| formula | case | theory | remark | ground-state Bader charge of Mo [e] | net Bader charge of the core-ionized molybdenum atom, core-hole charge included [e] |
|---|---|---|---|---|---|
| Mo(110) with half a monolayer of O adsorbed at three-fold hollows in a (2×1) pattern | surface Mo atom (bonded to 2 O and 10 Mo, and to Ru of the adsorbate; 1.1 Å below the adsorbate-free surface's top heavy atom) beside intact adsorbed (benzene)(1,3-cyclohexadiene)ruthenium, areal coverage of 0.89 per square nanometer | r²SCAN on r²SCAN+rVV10 geometries | partly dissociated, with a bond stretched by over 18%; at best metastable, as a reacted form is lower | 0.53 | 0.06 |